Computed values

Compound	Space group	Method	Calculated smallest direct gap [eV]
lucabindiite (KAs4O6Cl)	-	r²SCAN0	5.874
orthorhombic indium vanadate	-	DD-r²SCANH	5.885
Cs2NaSbSe4	I-42m	HSE06	2.715
Na3VS2Se2	Fmm2	HSE06	1.669